DFT results

Q: What does GGA-PBEsol give for the (001) orthorhombic MgRhIn<sub>2</sub> surface in Cmcm (4.2 Å film)?
A: The E<sub>vac</sub> − E<sub>F</sub> is 3.80 eV.

Task: estimate the HISS+SOC result for the (110) monoclinic Pb<sub>4</sub>SnS<sub>5</sub> surface in C2/m (7.8 Å film) (remark: doubtful: it includes the strain energy of another functional's geometry).
Answer: surface formation energy 0.24 J m⁻²

Q: What does r²SCAN give for a neutral aluminum antisite on the scandium site (Al<sub>Sc</sub>) (site 1 of 2) in monoclinic Sc<sub>2</sub>In<sub>3</sub>AlN<sub>6</sub> in Cm (24-atom cell)?
A: The average outward relaxation of the first-neighbor shell around the defect is -0.089 angstrom and the maximum host-atom displacement is 0.170 angstrom.

Task: estimate the rMS-RPBEl result for tetragonal Ba<sub>4</sub>SrAu<sub>5</sub> in P4/mmm.
Answer: density of states N(E) averaged over approximately E<sub>F</sub> ± 0.4 eV 0.705 states/eV per atom